Calculated properties

r²SCAN on HSE06 geometries predicts that the As-P pair (As_N–P_N) in wurtzite GaN (P63mc, #186) (charge +1, spin 1/2, about C1 symmetry, nucleus: Ga with 3 N at 1.92 Å and 1 As at 2.35 Å, 2.35 Å from the atom with the most spin) (remark: the isotropic part lacks core polarization; in a test radical the isotropic part was over 25% off the all-electron value) has a gallium-69 contact hyperfine constant of 61.6 MHz and a ⁶⁹Ga anisotropic hyperfine parameter b (A∥ = a + 2b) of 26.7 MHz.